formula; space group; system; method; remark; result
β-silicon nitride; -; (B_Si + C_Si) complex, charge 0, spin 1/2, about C1 symmetry, nucleus: N with 3 Si at 1.73 Å, 2.8 Å from the atom with the most spin; hybrid DFT (HSE06); -; site-projected net spin of p character (PAW sphere) 0.012 electrons
bare noncrystalline HfO2; -; "reaction [C6H5N]H* + MoCl5 → [C6H5N]MoCl4* + HCl at a full inhibitor layer of aniline (bound by aniline → C6H6N* + H*; 1.7 per nm²), less one molecule per cell,, 1.19 nm² slab cell, gas phase at 10 Pa"; transition-state theory on rev-vdW-DF2//r2SCAN+rVV10; "not checked against measurements; an upper limit; one patch of a glass that a learned potential made; other bonds change too; the reference layer relaxed to a lower form; with estimated vibrations"; "lg(r_net / s⁻¹) per site, competing pathways excluded, T = 250 °C 4.1; lg(r_net / s⁻¹) per site, competing pathways excluded, T = 400 °C 4.1; lg(r_net / s⁻¹) per site, competing pathways excluded, T = 550 °C 4.0"
fully dehydroxylated, siloxane-bridged α-quartz SiO2(0001) following uptake of 4.9 HCl/nm² on the clean surface; -; removal of one surface atom as H2O(g), cell area 1.44 nm²; RPBE//r2SCAN+rVV10; "not checked against measurements; a rebuilt layer, which a real surface needn't reach; an upper bound"; removal energy of the most easily removed site found, with surface species providing any ligands 0.30 eV
Cr–I pair (neutral atoms, isolated); -; lowest-energy electronic solution found, vs. two non-interacting atoms; scalar-relativistic r2SCAN; not checked against measurements; "pair interaction energy at an interatomic distance of 0.7 Å 643.0 eV; pair interaction energy at an interatomic distance of 0.8 Å 404.0 eV; pair interaction energy at an interatomic distance of 0.9 Å 264.1 eV; pair interaction energy at an interatomic distance of 1 Å 174.0 eV; pair interaction energy at an interatomic distance of 1.1 Å 114.0 eV; pair interaction energy at an interatomic distance of 1.2 Å 75.19 eV"
polar orthorhombic (Pca21) ZrO2 with Gd on 12.5% of the cation sites and F on 6.25% of the anion sites; -; stress-free, one quasi-random Zr28Gd4O60F4 cell; hybrid DFT (HSE06); -; "orientationally averaged static dielectric constant, clamped cell 24.3; κ along the long axis a (static, fixed strain) 20.9; static relative permittivity ε_r along the b axis at constant strain 25.5; low-frequency dielectric constant along [001], the polar axis, at constant strain 26.6"
copper dialuminide; I4/mcm, tetragonal; vacancy-mediated chromium diffusion, on the Al sublattice, in a pair with one Al vacancy; RPBE on r2SCAN geometries; not checked against measurements; impurity–vacancy binding energy (positive if attractive) 0.42 eV
β-Ga2O3; C2/m; Na on Ga's site, charge -1, spin 1/2, on the Ga site with 6 O at a mean 2.00 Å, about C1 symmetry, nucleus: O with 3 Ga at 1.84 to 1.97 Å, 2.8 Å from the atom with the most spin; hybrid DFT (HSE06); -; "oxygen-17 hyperfine interaction tensor eigenvalue closest to zero -3.78 MHz; ¹⁷O HFC principal value A_ii (second largest in magnitude) -4.00 MHz; largest-magnitude principal value of the ¹⁷O hyperfine tensor -33.7 MHz; core spin-polarisation contribution to A_iso(¹⁷O) 8.18 MHz"
cubic boron arsenide; -; point defect Co_B, ground-state structure at each charge state q; DFT (r2SCAN); not checked against measurements; "lowest principal elastic dipole moment at charge 0 (positive sign: defect expands the lattice) 3.4 eV; middle principal value of the elastic dipole tensor P_ij at q = 0 (positive = expands the crystal) 12.0 eV; P_1 in the 0 charge state (elastic dipole principal values ordered P_1 ≥ P_2 ≥ P_3, positive for dilatation of the crystal) 12.0 eV"
polar tetragonal (P4mm) PbTiO3(001) slab between the (001) faces of two short-circuited platinum electrodes; -; 21 cation planes thick, ending in TiO2, fcc Pt strained to fit the film, abrupt single-domain model, at the interface that the polarization points away from; r2SCAN+rVV10; not checked against measurements; "height of the first electrode layer above the film's outermost cations 2.35 Å; buckling of the first electrode layer 0.00 Å; QTAIM charge per unit area on the closer half of the electrode 1.60 e/nm²; mean Bader charge on the outermost oxygen atoms of the film -1.10 e; maximum height of the film's O atoms above its outermost cation plane 0.28 Å"
silicon; -; (In_Si + C_i) complex, charge 0, spin 1/2, about Cs symmetry, nucleus: Si with 1 C at 1.83 Å, 3 Si at 2.33 to 2.48 Å and 1 In at 2.74 Å, 1.83 Å from the atom with the most spin; DD-PBE0 on HSE06 geometries; "sensitive to the k-mesh; rough, as it's sensitive to the k-mesh; the isotropic part lacks core polarization"; "isotropic HFCC of ²⁹Si 30.3 MHz; axial component b of the ²⁹Si hyperfine tensor (A∥ = a + 2b) -0.80 MHz"
zirconium disilicide; Cmcm, orthorhombic; randomly distributed O interstitials, concentration of 2.9 per 100 host sites; LDA on PBEsol geometries; -; N(E_F) 0.25 states/(eV atom)
the reaction MoOBr3* → MoBr3* + O* on Si-terminated Mo3Si(110); -; -; harmonic transition-state theory on rev-vdW-DF2; this method missed its lab check on barriers; "log10(k_f/s⁻¹) at 200 °C 4.5; log10(k_f/s⁻¹) at 300 °C 6.1; log10(k_f/s⁻¹) at 400 °C 7.2; log10 of the reverse reaction rate per site in s⁻¹ at unit coverages and 300 °C 4.4"